First-principles data

Crystal; Space group; Case; Theory; Calculated gap between filled and empty levels [eV]
strontium metasilicate; P-1; Fe at the Si position (site 3 of 3), 1-in-6 replacement; r2SCAN+rVV10; 1.036